{"formula": "wurtzite GaN co-doped with Mg (16.7% of cation sites) and Nb (8.33% of cation sites)", "case": "zero stress, one Ga₃₆Mg₈Nb₄N₄₈ special quasirandom structure (SQS)", "xc": "LDA", "remark": "not checked against measurements", "c-axis longitudinal speed of sound under open-circuit conditions [km s⁻¹]": 7.56}
{"formula": "wurtzite AlN co-doped with Mg (16.7% of cation sites) and Ti (16.7% of cation sites)", "case": "(0001) film, -2% biaxial strain, one Al₃₂Mg₈Ti₈N₄₈ SQS", "xc": "PBEsol", "remark": "not checked against measurements", "c-axis longitudinal speed of sound under open-circuit conditions [km s⁻¹]": 9.62}
{"formula": "columnar-ordered La-substituted wurtzite AlN (La on 16.7% of cation sites, filled columns parallel to the c axis)", "case": "unstrained Al₄₀La₈N₄₈ supercell", "xc": "r2SCAN", "c-axis longitudinal speed of sound under open-circuit conditions [km s⁻¹]": 9.39}
{"formula": "wurtzite AlN with Be on 12.5% of the cation sites and Si on 12.5% of the cation sites", "case": "stress-free, one quasi-random Al36Be6Si6N48 cell", "xc": "LDA", "c-axis longitudinal speed of sound under open-circuit conditions [km s⁻¹]": 10.88}
{"formula": "wurtzite Al₀.₇₅Sc₀.₂₅N with 2.08% of the anions replaced by As", "case": "zero stress, one Al₃₆Sc₁₂N₄₇As special quasirandom structure (SQS)", "xc": "LDA", "c-axis longitudinal speed of sound under open-circuit conditions [km s⁻¹]": 9.04}
{"formula": "layer-ordered wurtzite ZnO with Mg on 50% of cation sites, all in every second (0001) cation layer", "case": "unstrained Zn₂₄Mg₂₄O₄₈ supercell", "xc": "r2SCAN", "remark": "not checked against measurements", "c-axis longitudinal speed of sound under open-circuit conditions [km s⁻¹]": 7.07}
{"formula": "wurtzite GaN co-doped with Be (25% of cation sites) and Hf (25% of cation sites)", "case": "zero stress, one Ga₂₄Be₁₂Hf₁₂N₄₈ special quasirandom structure (SQS)", "xc": "PBEsol", "remark": "not checked against measurements", "c-axis longitudinal speed of sound under open-circuit conditions [km s⁻¹]": 6.04}
{"formula": "wurtzite AlN with substitutional Zn (4.17% of cations) and substitutional O (4.17% of anions)", "case": "zero stress, one Al₄₆Zn₂N₄₆O₂ special quasirandom structure (SQS)", "xc": "r2SCAN", "c-axis longitudinal speed of sound under open-circuit conditions [km s⁻¹]": 10.90}
{"formula": "scandium-doped wurtzite GaN (66.7% of cation sites)", "case": "zero stress, one Sc₃₂Ga₁₆N₄₈ special quasirandom structure (SQS)", "xc": "r2SCAN+rVV10", "remark": "not checked against measurements", "c-axis longitudinal speed of sound under open-circuit conditions [km s⁻¹]": 7.29}
{"formula": "cadmium-doped wurtzite ZnO (25% of cation sites)", "case": "(0001) film, -2% biaxial strain, one Zn₃₆Cd₁₂O₄₈ SQS", "xc": "r2SCAN", "remark": "not checked against measurements", "c-axis longitudinal speed of sound under open-circuit conditions [km s⁻¹]": 6.19}
{"formula": "wurtzite AlN with Y on 8.33% of the cation sites", "case": "(0001) film at 0% biaxial strain, one quasi-random Al44Y4N48 cell", "xc": "r2SCAN+rVV10", "remark": "not checked against measurements", "c-axis longitudinal speed of sound under open-circuit conditions [km s⁻¹]": 10.13}
{"formula": "wurtzite AlN co-doped with Mg (8.33% of cation sites) and Si (8.33% of cation sites)", "case": "(0001) film, -2% biaxial strain, one Al₄₀Mg₄Si₄N₄₈ SQS", "xc": "LDA", "remark": "not checked against measurements", "c-axis longitudinal speed of sound under open-circuit conditions [km s⁻¹]": 11.22}
{"formula": "lutetium-doped wurtzite AlN (25% of cation sites)", "case": "zero stress, one Al₃₆Lu₁₂N₄₈ special quasirandom structure (SQS)", "xc": "r2SCAN+rVV10", "c-axis longitudinal speed of sound under open-circuit conditions [km s⁻¹]": 7.37}
{"formula": "wurtzite Al0.75Sc0.25N with La on 16.7% of the cation sites", "case": "(0001) film at +3% biaxial strain, one quasi-random Al28Sc12La8N48 cell", "xc": "r2SCAN+rVV10", "remark": "not checked against measurements", "c-axis longitudinal speed of sound under open-circuit conditions [km s⁻¹]": 7.34}
{"formula": "wurtzite GaN co-doped with Mg (4.17% of cation sites) and Hf (4.17% of cation sites)", "case": "zero stress, one Ga₄₄Mg₂Hf₂N₄₈ special quasirandom structure (SQS)", "xc": "HSE06", "remark": "not checked against measurements", "c-axis longitudinal speed of sound under open-circuit conditions [km s⁻¹]": 7.74}
{"formula": "wurtzite AlN co-doped with Be (12.5% of cation sites) and Zr (12.5% of cation sites)", "case": "zero stress, one Al₃₆Be₆Zr₆N₄₈ special quasirandom structure (SQS)", "xc": "r2SCAN", "remark": "linear only in small strains", "c-axis longitudinal speed of sound under open-circuit conditions [km s⁻¹]": 8.88}